formula	symmetry	system	theory	result
La3GaO	R-3m	S substituting for O, 1 in 7	HSE12	DOS within ~0.4 eV of EF 0.470 states/eV per atom
InPd4Sr2As3	C222, orthorhombic	Cd_Pd (site 1 of 3), 1 out of 12	HSE06	DOS within ~0.4 eV of EF 0.390 states/eV per atom
NbIr4Al5	P4/mmm	Ge substituting for Al (site 3 of 3), 1 in 20	HSE06	DOS within ~0.4 eV of EF 0.232 states/eV per atom
Al3IrTi2	P6_3/mmc, hexagonal	Ru_Ir, 1 out of 6	HSE06	DOS within ~0.4 eV of EF 0.423 states/eV per atom; spin polarization around the Fermi energy 25.53 %; net spin magnetisation per cell 14.37 Bohr magnetons; largest atomic spin magnetic moment 1.102 Bohr magnetons
NiCu3Ru5	Imm2	-	WC	DOS within ~0.4 eV of EF 0.970 states/eV per atom
HfSc4Mg3	P4/mmm, tetragonal	neutral v_Sc (next to 8 Mg and 4 Sc), 32 atoms per supercell	r2SCAN-L	DOS within ~0.4 eV of EF 1.127 states/eV per atom
ReRa2AgS6	Fm-3m, cubic	-	PBEsol	DOS within ~0.4 eV of EF 0.745 states/eV per atom
Al8Cu2IrRu	C222, orthorhombic	Pb_Al (next to 11 Al, 2 Cu, 1 Ir and 1 Ru), 1 out of 24	optPBE-vdW	DOS within ~0.4 eV of EF 0.391 states/eV per atom
L10 AuCu	P4/mmm	Ag substituting for Au, 6.25% Ag	OFR2	DOS within ~0.4 eV of EF 0.280 states/eV per atom
hexagonal NbB2	-	-	r2SCAN	DOS within ~0.4 eV of EF 0.334 states/eV per atom
PtSe2	-	Cl substituting for Se in a sheet, 4.17% Cl	PBEsol	DOS within ~0.4 eV of EF 0.288 states/eV per atom
Bi2Te3-type In2Te3	-	Ti_In, 1 out of 14	LDA	DOS within ~0.4 eV of EF 0.397 states/eV per atom